When Si on Sb's site in AlSb in F-43m (charge -1) is calculated with r2SCAN, the isotropic on-site force constant of Si is 10.5 eV/Å².

When Si on Ga's site in α-Ga2O3 in R-3c (charge +1) is calculated with HSE06, the smallest eigenvalue of the on-site force-constant matrix of Si is 23.1 eV/Å², the Si self-force constant in the principal direction of intermediate stiffness is 26.2 eV/Å² and the maximum principal value of the onsite force-constant tensor Φ_ii of the silicon atom is 26.2 eV/Å².